{"compound": "Cp adsorbed on Ir(211) precovered with 5.5 O per nm²", "system": "in-plane cell area 1.09 nm²", "method": "rev-vdW-DF2", "remark": "this method missed its lab check on clean surfaces", "formation energy (against CH4(g) and H2(g)) [eV]": 4.29, "change in adsorption energy from the clean surface (positive if weaker) [eV]": 1.14}
{"compound": "cubic yttrium sesquioxide", "system": "(N_O–Al_Y) defect complex, q = 0, point group C1", "method": "PBEsol at r2SCAN's lattice", "mean distance from Al to 3 O neighbours (for the defect's Al) [Å]": 1.881, "bond length N-Al (at the defect) [Å]": 1.948}
{"compound": "breaking of the Sc-O bond in a cluster model of Sc2O3, ScCl2(H2O)-OSc(OH)2(H2O), by aqueous H2O2 along a pathway that preserves the latter's O-O bond", "system": "pathway with the entering group first bound to the metal, at 1 M etchant with 3 more explicit waters", "method": "LC-ωPBE-D3(BJ)/SMD//B3LYP-D4", "remark": "this method missed its lab check; in ωB97M-V/SMD it lies below a neighboring minimum, so is no barrier from that side; includes the metal's uptake of water; the metal may hold too few waters; forms with a further bridge, which can be much lower, were left out", "Gibbs energy of the first transition state relative to the separated reactants (Sc-O forms, 25 °C) [kJ/mol]": -71.4, "Gibbs energy of the second transition state relative to the separated reactants (H transfer, 25 °C) [kJ/mol]": -97.7}
{"compound": "α-quartz SiO2(10-10) with 7.6 vicinal silanols per nm²", "system": "ordered monolayer of the silanetriol C10H7F17O3Si (O-H* + R-Si(OH)3 → O-Si(OH)2R* + H2O, R = 1H,1H,2H,2H-perfluorodecyl), 3.82 molecules/nm², 1 per cell", "method": "BEEF-vdW on rev-vdW-DF2 geometries", "remark": "this kind of calculation missed its lab check; such changes were mostly too negative; the silanes aren't cross-linked", "change in work function on coating (the step in the vacuum level, with no band bending) [eV]": 2.08}
{"compound": "amorphous 2:1:3 indium-gallium-zinc oxide", "system": "Ga atom (bonded to 5 O at 1.90 to 2.14 Å), sample 7, generated by quenching, no defect introduced", "method": "LAK on r2SCAN geometries", "remark": "such values missed their lab check; a learned potential made the glass", "quadrupole coupling C_Q of ⁷¹Ga [MHz]": 19.7}
{"compound": "single Sb atom adsorbed at the B step edge (triangular microfacet) of Hf(0001)", "method": "RPBE", "remark": "not checked against measurements", "adsorption energy at the step's foot, from the free atom (negative if bound) [eV]": -4.522}
{"compound": "2H-aluminium nitride", "system": "(Sc_Al–B_Al) defect complex, charge 0, atom: N with 1 B at 1.62 Å, 2 Al at 1.91 to 1.92 Å and 1 Sc at 2.08 Å, 1.6 Å from the defect", "method": "r2SCAN ΔSCF", "remark": "such values missed their lab check", "core-level N 1s binding-energy shift (relative to the perfect crystal) [eV]": -0.15, "initial-state part of the N 1s shift (relative to the perfect crystal) [eV]": 0.05, "final-state (screening) part of the N 1s shift (relative to the perfect crystal) [eV]": -0.20}
{"compound": "inverse spinel dizinc stannate", "space_group": "P4_122", "system": "B_Sn defect", "method": "r2SCAN meta-GGA", "remark": "this charge state isn't settled", "distance from the B atom to its nearest neighbour, O (charge +3) [Å]": 1.45, "displacement of the B atom from the lattice site (charge +3) [Å]": 0.77}
{"compound": "hydroxylated anatase TiO2(001) surface (4.7 terminal OH/nm²)", "system": "N atom (in H3N2; bonded to 2 H and N, and to Ti of the surface; accepting an H bond from O) of the adsorbed product of the step OH* + N2H4 → NHNH2* + H2O, at a coverage of 0.78/nm²", "method": "HSE06 ΔSCF on r2SCAN+rVV10 geometries", "remark": "the real surface's full reconstruction is left out; the product may have lower forms", "core-level N 1s binding energy (from the vacuum level of the adsorbate-free surface, calibrated to one measured line) [eV]": 406.38}
{"compound": "monoclinic zirconium(IV) oxide", "system": "Mn_Zr defect, charge -1, spin 2, about C1 symmetry, nucleus: O with 2 Zr at 2.00 to 2.08 Å and 1 Mn at 2.18 Å, 2.18 Å from the atom with the most spin", "method": "DD-PBE0 on HSE06 geometries", "isotropic ¹⁷O hyperfine coupling a [MHz]": -12.9, "axial ¹⁷O hyperfine coupling b (A∥ = a + 2b) [MHz]": -1.89, "quadrupole coupling eQVzz/h of ¹⁷O [MHz]": -1.15, "net spin on the atom (in its Voronoi cell) [electrons]": 0.060}
{"compound": "MoF5 adsorbed on Mo(110) already carrying 7.1 CH3 adsorbates per square nanometre", "system": "in-plane cell area 1.12 nm²", "method": "rev-vdW-DF2", "remark": "the layer rearranges into a higher form than its reference, and a lower one may exist", "shortest bond from adsorbate Mo to surface Mo [Å]": 2.64, "shortest bond from adsorbate F to surface Mo [Å]": 2.15, "longest Mo-F bond length within the adsorbate [Å]": 2.04}
{"compound": "single Pt atom adsorbed at the B step edge (triangular microfacet) of Zr(0001)", "method": "transition-state theory on r2SCAN+rVV10 with PBEsol's prefactor", "remark": "this method missed its lab check on barriers; the slab's magnetism may be an artefact", "rate per path of hopping on the terrace (25 °C) [s⁻¹]": 4.8e+07, "rate per path of hopping on the terrace (100 °C) [s⁻¹]": 4.2e+08, "rate per path of hopping on the terrace (250 °C) [s⁻¹]": 5e+09, "rate per path of hopping on the terrace (400 °C) [s⁻¹]": 2e+10}